In0.633Ru0.367Sb (F-43m), randomly substituted solid solution | r2SCAN+rVV10 (remark: The cell didn't keep the structure that is given, since its atoms moved up to 1.9 Å from their sites and it was strained by 8%, so its values are those of a distorted form) | average In–Sb bond length 2.97 Å | average Ru–Sb bond length 2.64 Å
W0.25Au0.75 (Im-3m), random alloy | r2SCAN (remark: The cell didn't keep the structure that is given, since its atoms lie 0.45 Å (rms) from their sites and it was strained by 13%, so its values are those of a distorted form) | average interatomic distance between bonded W atoms 2.75 Å | average W–Au bond length 2.91 Å | average interatomic distance between bonded Au atoms 2.91 Å
BN0.75P0.25 (P21/m), random alloy | r2SCAN+rVV10 (remark: The cell didn't keep the structure that is given, since its atoms moved up to 1.9 Å from their sites and it was strained by 19%, so its values are those of a distorted form) | average B–N bond length 1.45 Å | average B–P bond length 1.88 Å
Ni0.75Cr0.25O (Fm-3m), randomly substituted solid solution | r2SCAN+U (remark: The cell didn't keep the structure that is given, since it was strained by 4%, so its values are those of a distorted form) | average Ni–O bond length 2.11 Å | average Cr–O bond length 2.17 Å